Calculated properties

Ga₁₃Ge₂ (space group R3̄m, #166), point defect Cl_Ga (next to 2 Ge), 1 out of 26 by DFT-r2SCAN (remark: doubtful) => density of states within about 0.4 eV of the Fermi level 0.255 states/eV per atom
α-Pt₂Si, neutral point defect Siᵢ, 24-atom simulation cell by DFT-PBE => density of states within about 0.4 eV of the Fermi level 0.388 states/eV per atom
Ta₂CN (space group P3m1, #156), neutral point defect V_C, 36-atom simulation cell by DFT-PBE => density of states within about 0.4 eV of the Fermi level 0.498 states/eV per atom
MnFe₃ (space group Pm3̄m, #221), neutral point defect Cᵢ, 32-atom simulation cell by DFT-PBEsol => density of states within about 0.4 eV of the Fermi level 1.456 states/eV per atom, largest spin moment on one atom 0.003 μB, spin polarisation near the Fermi level -0.03 %